Crystal	Symmetry	Theory	Result
In2Al2P3As	P3m1	r²SCAN	theoretical E_g (direct) 1.519 eV
Fr2Na6Te3Se	Fmm2	MN15-L	electron band mass 0.25 m₀
Au3Zn	P4/mmm	HSE	compression modulus 135 GPa
NaIF2	P63/mmc	HSE	theoretical E_g (direct) 1.860 eV